Computed values

With TASK, we obtain for a single O vacancy in the near-interface region of an amorphous SiO2/(-201)-oriented β-Ga2O3 structure (site with 3 Ga nearest neighbours, 1.0 Å into β-Ga2O3 from interface 1) (remark: one site in one model; a metastable level in HSE06; the same calculation in HSE06 missed its lab check) a transition level above valence band of β-Ga2O3 (+2/+1) of 1.73 eV and a transition level above valence band of β-Ga2O3 (+1/0) of 1.53 eV.